According to HSE06 ΔSCF, an O atom (bonded to 3 Al at 1.76 to 1.84 Å; 2.2 Å from the defect's centre; 2.8 Å into the amorphous Al2O3 from the interface) at an O vacancy (charge +2; 4.4 Å into the amorphous Al2O3 from the interface) in a stack of amorphous Al2O3 on the (-201) surface of β-Ga2O3 (remark: atoms' shifts narrowly missed their lab check; one small model of the interface; the glass has partly ordered; includes this model's interface dipole) has a core-level O 1s binding-energy shift relative to the mean line inside the β-Ga2O3 without the defect of 2.67 eV. At the r2SCAN ΔSCF on HSE06 geometries level, an O atom (bonded to 3 Al at 1.81 to 1.88 Å; 1.8 Å from the defect's centre; 3.6 Å into the amorphous Al2O3 from the interface) at an O vacancy (charge +2; 5.2 Å into the amorphous Al2O3 from the interface) in a stack of bilayer of a-Al2O3 on top of a-SiO2 (remark: atoms' shifts narrowly missed their lab check; one small model of the interface; includes a wider rearrangement of the stack) shows an O 1s chemical shift from the average binding energy in the bulk-like region of the amorphous Al2O3 in the absence of the defect of 1.52 eV. At the r2SCAN ΔSCF on r2SCAN+rVV10 geometries level, an O atom (bonded to C, and to C of the surface) of intact adsorbed acetic acid on bare diamond(100), with symmetric dimers (2×1) (at a coverage of 0.99/nm²) (remark: not checked against measurements; a lower magnetic state wasn't used; at best metastable, as a reacted form is lower) shows a chemical shift ΔE_b of the oxygen 1s binding energy relative to oxygen bonded to carbon in AcOH vapour of -0.98 eV, an initial-state contribution to the O 1s core-level shift relative to O bonded to C in gas-phase AcOH of 1.30 eV and a final-state contribution to the O 1s core-level shift relative to O bonded to C in gas-phase AcOH of -2.28 eV. According to HSE06 ΔSCF on r2SCAN geometries, an O atom (neighbours Zn at 1.93 Å (which has 4 O), Zn at 1.94 Å (4 O), Zn at 1.95 Å (4 O), Zn at 1.97 Å (4 O)) in amorphous GaZnO_x (Ga/Zn = 1/5) (sample 7, generated by quenching, no defect introduced) (remark: not checked against measurements; a learned potential made the glass) has an E_B(O 1s) − ⟨E_B(O 1s, defect-free film)⟩ of -0.03 eV. At the HSE06 ΔSCF level, an O atom (bonded to 3 Zr at 2.06 to 2.13 Å; 2.6 Å from the defect's centre; 2.1 Å into the amorphous ZrO2 from the interface) at interstitial H (charge -1; 0.4 Å into the amorphous SiO2 from the interface) in a stack of bilayer of a-ZrO2 on top of a-SiO2 (remark: atoms' shifts narrowly missed their lab check; one small model of the interface; includes a wider rearrangement of the stack) shows an O 1s chemical shift from the average binding energy in the bulk-like region of the amorphous ZrO2 in the absence of the defect of 0.04 eV. At the LAK ΔSCF on r2SCAN geometries level, an O atom (neighbours In at 2.06 Å (which has 5 O), In at 2.14 Å (5 O), In at 2.36 Å (6 O), In at 2.42 Å (6 O); 3.62 Å from the defect) at an O vacancy (charge +2; the missing O was bonded to 4 In; nearest metals In at 2.1 Å, In at 2.2 Å, In at 2.4 Å, In at 2.6 Å and In at 3.5 Å) in amorphous InGaO_x (In/Ga = 3/1) (remark: not checked against measurements; a learned potential made the glass; the structure isn't a minimum in HSE06; without the cell's charged background, about 0.2 eV higher per unit of positive charge) shows an E_B(O 1s) − ⟨E_B(O 1s, defect-free film)⟩ of 0.23 eV. According to r2SCAN ΔSCF, the O atom (of those within 4 Å) whose 1s level changes most at an O vacancy (charge 0) in amorphous In2O3 (remark: not checked against measurements; a learned potential made the glass; most sites may ionize in a larger cell; some sites aren't minima in HSE06; some sites include a lasting rearrangement of the glass) has an O 1s XPS binding-energy shift from the element's mean in the defect-free film (21-site average) of 0.06 eV, a minimum ΔE_B(O 1s) over 21 sites, referenced to the mean for O in the defect-free film of -0.34 eV, a highest of 21 site-resolved oxygen 1s binding-energy shifts, with the oxygen mean in the defect-free film taken as zero of 0.54 eV, a 1σ scatter in ΔE_B(O 1s) over 21 sites of 0.28 eV, an average O 1s chemical shift for oxygen bonded to 3 In (8 sites, relative to the mean oxygen binding energy in the defect-free film) of -0.08 eV and an average O 1s chemical shift for oxygen bonded to 4 In (13 sites, relative to the mean oxygen binding energy in the defect-free film) of 0.14 eV. At the HSE06 ΔSCF on r2SCAN geometries level, an O atom (neighbours Ga at 1.86 Å (which has 4 O), Ga at 1.92 Å (4 O), In at 2.12 Å (5 O); 2.67 Å from the defect) at an O vacancy holding one H (charge +1; as H on metal; the missing O was bonded to 2 In, 1 Ga and 1 Zn; nearest metals In at 2.0 Å, Zn at 2.1 Å, In at 2.4 Å, Ga at 3.0 Å and Ga at 3.3 Å) in In-Ga-Zn oxide (amorphous, 1:3:2 metal atomic ratio) (remark: not checked against measurements; a learned potential made the glass; without the cell's charged background, about 0.2 eV higher per unit of positive charge) shows an E_B(O 1s) − ⟨E_B(O 1s, defect-free film)⟩ of 0.72 eV. According to r2SCAN ΔSCF, the O atom (of those within 4 Å) whose 1s level changes most at an O vacancy holding one H (charge +1) in In-Ga-Zn oxide (amorphous, 3:1:1 metal atomic ratio) (remark: not checked against measurements; a learned potential made the glass; without the cell's charged background, about 0.2 eV higher per unit of positive charge; some sites include a lasting rearrangement of the glass) has an O 1s XPS binding-energy shift from the element's mean in the defect-free film (24-site average) of 0.13 eV, a minimum ΔE_B(O 1s) over 24 sites, referenced to the mean for O in the defect-free film of -0.67 eV, a highest of 24 site-resolved oxygen 1s binding-energy shifts, with the oxygen mean in the defect-free film taken as zero of 1.09 eV, a site-averaged oxygen 1s core-electron binding energy shift (ΔCEBE) for the 5 sites bonded to 2 indium and 2 zinc atoms, relative to the oxygen mean in the defect-free film of 0.03 eV, an average O 1s chemical shift for oxygen bonded to 3 In (3 sites, relative to the mean oxygen binding energy in the defect-free film) of -0.39 eV and a site-averaged oxygen 1s core-electron binding energy shift (ΔCEBE) for the 4 sites bonded to 3 indium and 1 gallium atoms, relative to the oxygen mean in the defect-free film of 0.58 eV. At the r2SCAN ΔSCF on r2SCAN+rVV10 geometries level, an O atom (bonded to C, and to Hf of the surface) of intact adsorbed CO on clean m-HfO2(001) (at a coverage of 0.95/nm²) (remark: not checked against measurements; the surface is metastable, as it has a lower form; a bond of the surface opens) shows a chemical shift ΔE_b of the oxygen 1s binding energy relative to oxygen bonded to carbon in CO vapour of -4.66 eV, an initial-state contribution to the O 1s core-level shift relative to O bonded to C in gas-phase CO of -1.24 eV and a final-state contribution to the O 1s core-level shift relative to O bonded to C in gas-phase CO of -3.42 eV. According to LAK ΔSCF on r2SCAN geometries, an O atom (bonded to 1 W at 2.00 Å and 2 Zr at 2.09 to 2.12 Å; 3.4 Å from the defect's centre; 2.1 Å into the orthorhombic Hf0.5Zr0.5O2 from the electrode's outer plane that the polarization points towards) at C on O's site (in the electrode's outer plane that the polarization points towards) in a stack of orthorhombic Hf0.5Zr0.5O2 sandwiched between W(001) electrodes with 6.0 additional O atoms/nm² (remark: atoms' shifts narrowly missed their lab check; one small model of the interface; the stack has a lower, rebuilt form; atoms move off their sites) has a defect-induced shift in the O 1s binding energy of the same atom of 0.82 eV. At the LAK ΔSCF on r2SCAN geometries level, an O atom (bonded to 1 W at 2.10 Å and 2 Hf at 2.13 to 2.17 Å; 2.5 Å from the defect's centre; 2.2 Å into the monoclinic HfO2(010) from the electrode's outer plane) at an O vacancy (3.9 Å into the monoclinic HfO2(010) from the electrode's outer plane) in a stack of W(110)/m-HfO2(010)/W(110) stack with 5.6 extra O atoms per nm² (remark: atoms' shifts narrowly missed their lab check; one small model of the interface; includes a wider rearrangement of the stack; the shift's zero is unsure by a few tenths of an eV) shows a binding-energy shift of the O 1s photoelectron line from its mean position in defect-free m-HfO2(010) at 3–5.5 Å from the metal of -1.06 eV. According to r2SCAN ΔSCF on HSE06 geometries, an O atom (bonded to 1 H at 0.96 Å and 3 Hf at 2.21 to 2.62 Å; bonded to the added H; 1.7 Å into the amorphous HfO2 from the interface) at an O vacancy with added H (charge +3; 0.9 Å into the amorphous HfO2 from the interface) in a stack of bilayer of a-HfO2 on top of a-SiO2 (remark: atoms' shifts narrowly missed their lab check; one small model of the interface; includes a wider rearrangement of the stack; atoms move off their sites; the passivant doesn't stay bonded at the defect) has an O 1s chemical shift from the average binding energy in the bulk-like region of the amorphous HfO2 in the absence of the defect of 2.08 eV. At the r2SCAN ΔSCF level, Cl on O's site next to Li on Ga's site in β-Ga2O3 [C2/m] (charge -1, on the Ga site with 4 O at 1.84 to 1.87 Å and the O site with 3 Ga at 1.84 to 1.94 Å, atom: O with 2 Ga at 1.78 to 1.83 Å and 1 Li at 1.81 Å, 1.8 Å from the defect) (remark: such values missed their lab check) shows an O 1s binding energy shift with respect to the corresponding site in the pristine bulk of -1.68 eV, an O 1s core-level binding energy shift relative to the average over O sites in the perfect crystal of -1.55 eV, an initial-state component of the oxygen 1s XPS chemical shift, referenced to the same crystallographic site in the defect-free host of -1.77 eV and a screening contribution to the O 1s binding-energy shift with respect to the corresponding site in the pristine crystal of 0.09 eV. According to PBEsol ΔSCF on r2SCAN geometries, an O atom (bonded to 1 Si at 1.62 Å and 1 Ru at 1.98 Å with an angle of 117°; 3.2 Å from the defect's centre; 1.9 Å into the amorphous SiO2 from the electrode's outer plane) at Si on Ru's site (in the electrode's outer plane) in a stack of amorphous SiO2 between Ru(0001) electrodes with 1.1 more O per nm² (remark: atoms' shifts narrowly missed their lab check; one small model of the interface) has a defect-induced shift in the O 1s binding energy of the same atom of -0.99 eV, a contribution of initial-state effects to the oxygen 1s XPS shift compared with the same atom without the defect of -1.07 eV and a ΔE_B^final(O 1s), screening term only, vs. the same atom without the defect of 0.08 eV. According to r2SCAN ΔSCF on r2SCAN+rVV10 geometries, an O atom (in a molecule with no bond to the surface; bonded to H and S; donating an H bond to O) of intact adsorbed MeSO3H on (101)-oriented α-cristobalite SiO2 with surface concentrations of 2.4 × 10¹⁴ OSi(CH3)3/cm² and 2.4 × 10¹⁴ OH/cm² (at a coverage of 0.61/nm²) (remark: not checked against measurements; one of several forms of this termination) has a core-level O 1s binding-energy shift (relative to O bonded to H and S in gaseous MeSO3H) of -1.80 eV, an initial-state part of the O 1s shift (relative to O bonded to H and S in gaseous MeSO3H) of -0.63 eV and a final-state (screening) part of the O 1s shift (relative to O bonded to H and S in gaseous MeSO3H) of -1.17 eV.